Q: What does PBEsol+D3(BJ) give for CdAu2SiTe4 [I-42m]?
A: The mean atomic volume is 29.9 Å3/atom.